crystal	symmetry	functional	result
LiHfON	I41md	PBE0	formation energy per atom -2.25 eV per atom
RbK2VO4	Ccc2	r²SCAN	ρ 3.12 g cm⁻³; decomposition energy ΔEd (compound minus competing phases) 19 meV atom⁻¹; cohesive energy of the solid 4.63 eV per atom
Cs3Rb2Br2Cl3	I4/mmm	r²SCAN+rVV10	formation energy per atom -2.19 eV per atom
dysprosium oxychloride (DyOCl)	R-3m	r²SCAN+rVV10	ρ 6.22 g cm⁻³; decomposition energy ΔEd (compound minus competing phases) 12 meV atom⁻¹
AgFePdF6	Pmma	r²SCAN+U	average volume per atom 14.7 Å3/atom
MgMnO2(OH)2	Fdd2	GGA-PBE	ρ 3.80 g cm⁻³; decomposition energy ΔEd (compound minus competing phases) 34 meV atom⁻¹; cohesive energy of the solid 4.50 eV per atom
Rh2IrO6	P21/c	r²SCAN	average volume per atom 10.5 Å3/atom
LuHf2N2	R-3m	r²SCAN	ρ 12.78 g cm⁻³; decomposition energy ΔEd (compound minus competing phases) 16 meV atom⁻¹; cohesive energy of the solid 6.96 eV per atom; DOS at EF 0.39 per eV per atom
LiBaSb	P-6m2	HSE06 with spin-orbit coupling	calculated VBM–CBM gap 1.10 eV
Cu2B3S4	P-3m1	GGA-PBE	net magnetization 0.00 μB per atom
MgAu2RhO4	P2/m	r²SCAN	average volume per atom 12.4 Å3/atom
LuAlF6	Fm-3m	r²SCAN0	net magnetization 0.00 μB per atom